Simulation summary

| Crystal | Symmetry | Case | Method | Remark | Result |
|---|---|---|---|---|---|
| orthorhombic Co-Cu-Zn-Hg compound CoCuZn₄Hg₄ | Cmm2, No. 35 | uniaxial strain ∥ [100]: -3.6% | DFT-PBE | - | longest distance from Cu to its first shell of neighbours 2.789 Å; mean transverse strain 1.276 % |
| orthorhombic Ir-Cu-Al compound IrCu₂Al₃ | Fmm2, No. 42 | external pressure of 6 GPa | DFT (r2SCAN) | - | longest distance from Cu to its first shell of neighbours 2.702 Å; change in volume -3.532 % |
| Cu2NiSn | Amm2 | -1.2% uniaxial strain along [010] | DFT-PBEsol | - | longest distance from Cu to its first shell of neighbours 2.864 Å; mean transverse strain 0.418 % |
| RuCuAl2 | Cmme | -2.4% uniaxial strain along [100] | DFT (r2SCAN) | - | longest distance from Cu to its first shell of neighbours 2.886 Å; mean transverse strain 0.522 % |
| Cu5NiSn2 | Amm2 | -2% biaxial strain in the (010) plane | DFT (r2SCAN) | - | longest distance from Cu to its first shell of neighbours 3.003 Å; strain normal to the (010) plane 2.974 % |
| orthorhombic AgAs₂CuS₂ | Pmn2₁, No. 31 | -2% biaxial strain parallel to (010) | DFT-PBE | - | longest distance from Cu to its first shell of neighbours 2.430 Å; strain normal to the (010) plane 1.695 % |
| orthorhombic Pt-Cu compound Pt₃Cu | Pmmm, No. 47 | external pressure of 10 GPa | DFT-PBE | - | longest distance from Cu to its first shell of neighbours 2.732 Å; change in volume -4.018 % |
| CuCrO2 | C2/m | at 5 GPa | DFT-PBEsol | - | longest distance from Cu to its first shell of neighbours 1.829 Å; change in volume -3.392 % |
| monoclinic Cu-Al compound Cu₃Al₂ | C2/m, No. 12 | +1.5% biaxial strain parallel to (001) | DFT-PBEsol | - | longest distance from Cu to its first shell of neighbours 3.222 Å |
| NbCoCu | Imma | +1.2% uniaxial strain along [001] | DFT-PBEsol | - | longest distance from Cu to its first shell of neighbours 2.393 Å; mean transverse strain -0.426 % |
| orthorhombic Ag-Cu-Ni-Sn compound Ag₃Cu₂NiSn₂ | Pmm2, No. 25 | (001) in-plane biaxial strain of -2.25%, no out-of-plane cell relaxation | DFT (r2SCAN) | doubtful | longest distance from Cu to its first shell of neighbours 3.037 Å |
| CoCu | Cmmm | at 20 GPa | DFT-PBEsol | - | longest distance from Cu to its first shell of neighbours 2.808 Å; change in volume -7.916 % |
| monoclinic Ag-Cu-Sn compound Ag₂CuSn | Pm, No. 6 | +2.4% biaxial strain parallel to (001) | DFT-PBEsol | - | longest distance from Cu to its first shell of neighbours 3.168 Å; strain normal to the (001) plane -2.910 % |
| monoclinic Ru-Co-Cu compound RuCo₂Cu | Cm, No. 8 | -1.5% biaxial strain parallel to (100) | DFT-PBE | - | longest distance from Cu to its first shell of neighbours 2.650 Å |
| orthorhombic Co-Ag-Cu compound CoAgCu | Imm2, No. 44 | external pressure of 3 GPa | DFT-PBEsol | - | longest distance from Cu to its first shell of neighbours 2.888 Å; change in volume -1.838 % |
| orthorhombic Rh-Cu compound RhCu₃ | Cmme, No. 67 | external pressure of 4 GPa | DFT-PBEsol | - | longest distance from Cu to its first shell of neighbours 3.072 Å; change in volume -2.074 % |